First-principles data

F at the (10$\bar{1}$3)[1$\bar{2}$10] symmetric tilt grain boundary of hcp Ru, solute on the Ru site 1.4 Å away from the interface plane, boundary area of 0.67 nm² per solute atom / r2SCAN (remark: this method missed its lab check) / solute segregation energy, referenced to a substitutional site in bulk Ru (negative values favour segregation) -0.51 eV